{"compound": "aqueous species RuF₂(OH)₂(H₂O)₂⁻", "system": "octahedral, S = 1/2", "method": "B3LYP-D4/C-PCM with 12 explicit outer waters", "average first-shell Ru–F distance [angstrom]": 2.019, "average Ru–O(hydroxide) bond length [angstrom]": 2.018, "mean Ru–O(water) bond distance [angstrom]": 2.112, "number of H-bonds donated by the solute to the outer waters": 4, "number of H-bonds accepted from outer-shell waters": 7}
{"compound": "aqueous species RuF₄(H₂O)₂⁻", "system": "octahedral, S = 1/2", "method": "B3LYP-D4/C-PCM with 12 explicit outer waters", "average first-shell Ru–F distance [angstrom]": 1.996, "mean Ru–O(water) bond distance [angstrom]": 2.099, "number of H-bonds donated by the solute to the outer waters": 4, "number of H-bonds accepted from outer-shell waters": 7}
{"compound": "RuF₆³⁻ ion in water solution", "system": "octahedral, S = 1/2", "method": "B3LYP-D4/C-PCM with 12 explicit outer waters", "average first-shell Ru–F distance [angstrom]": 2.022, "number of H-bonds donated by the solute to the outer waters": 0.00, "number of H-bonds accepted from outer-shell waters": 12}
{"compound": "aqueous [RuF2(OH)4]²⁻", "system": "octahedral, triplet", "method": "B3LYP-D4/C-PCM with 12 explicit outer waters", "average first-shell Ru–F distance [angstrom]": 2.007, "average Ru–O(hydroxide) bond length [angstrom]": 1.976, "number of H-bonds donated by the solute to the outer waters": 4, "number of H-bonds accepted from outer-shell waters": 10}
{"compound": "aqueous species RuF(OH)₂(H₂O)₃⁺", "system": "oct., spin mult. 3", "method": "B3LYP-D4/C-PCM with 12 explicit outer waters", "average first-shell Ru–F distance [angstrom]": 1.902, "average Ru–O(hydroxide) bond length [angstrom]": 1.935, "mean Ru–O(water) bond distance [angstrom]": 2.068, "number of H-bonds donated by the solute to the outer waters": 8, "number of H-bonds accepted from outer-shell waters": 3}
{"compound": "aqueous species RuF(OH)(H₂O)₄⁺", "system": "octahedral, S = 1/2", "method": "B3LYP-D4/C-PCM with 12 explicit outer waters", "average first-shell Ru–F distance [angstrom]": 1.992, "average Ru–O(hydroxide) bond length [angstrom]": 1.974, "mean Ru–O(water) bond distance [angstrom]": 2.098, "number of H-bonds donated by the solute to the outer waters": 9, "number of H-bonds accepted from outer-shell waters": 4}